{"compound": "NbSeTe", "space_group": "P63mc", "method": "DFT (r2SCAN)", "DOS near EF (about ±0.2 eV) [states/eV per atom]": 0.950}